Calculated properties

crystal; symmetry; case; functional; result
Cd3S2Se; P3m1; +1.5% biaxial strain in the (0001) plane, other dimensions held; PBE; "average nearest-neighbor distance 2.609 angstrom; min. Cd–1NN distance 2.584 angstrom; maximum first-shell bond length around cadmium 2.705 angstrom"
HfVS4; -; sheet; PBEsol; "lattice parameter a 3.401 angstrom; b lattice parameter 5.903 angstrom; average nearest-neighbor distance 2.407 angstrom; vertical distance between the top and bottom atoms 2.970 angstrom"
rhombohedral Al4C3; R-3m; +1.5% biaxial strain in the (0001) plane; r2SCAN; "harmonic mean of the directional hole effective masses 0.734 mₑ; ΔE vs. the undeformed cell 6.738 meV atom⁻¹; average in-plane normal stress (+ tensile, − compressive) 6.356 GPa"
PbHgS2; P3m1, #156; -; r2SCAN; harmonic mean of the directional hole effective masses 0.692 mₑ